When a tetragonal nickel germanide Ni3Ge(100) slab in I4/mmm, tetragonal (9.0 Å film) is calculated with DFT-HSE06, the calculated bandgap is 0.0 eV.
We ran DFT-PBEsol on rhombohedral YPt2Al intermetallic in R-3m, rhombohedral and found that its C13 is 85.04 GPa, its C33 is 123.1 GPa, its C44 is 41.27 GPa, its Poisson's ratio (Hill) is 0.335, its polycrystalline P-wave velocity is 3.943 km s⁻¹ and its S-wave velocity of the polycrystalline material is 1.964 km s⁻¹.